Simulation summary

r²SCAN+rVV10 gives Ba₂CaWO₆ (barium calcium tungsten oxide) [I4/m] a formation energy of -3.14 eV/atom.
HSE06 gives K2HgSnTe4 [I-42m] a computed band gap of 1.10 eV.
r2SCAN gives a (100) slab of rock salt lead monotelluride [Fm3̄m] an ionization potential of 4.76 eV. In the lab, PbTe (Fm-3m) shows an ionisation energy of 4.9 eV (photoemission threshold).
HSE06 predicts that chalcopyrite-type CuPN₂ has a computed least direct gap of 3.64 eV.